{"compound": "hexagonal Ge3 N8 Si3", "space_group": "P-6", "method": "GGA-PBEsol", "a-axis length [angstrom]": 7.835, "cell length c [angstrom]": 2.995}
{"compound": "FePd", "space_group": "R-3m", "method": "GGA-PBEsol", "a-axis length [angstrom]": 2.676, "cell length c [angstrom]": 12.87, "crystallographic density Dx [g/cc]": 10.12, "average distance from each atom to its closest neighbor [angstrom]": 2.644, "minimum interatomic distance [angstrom]": 2.644}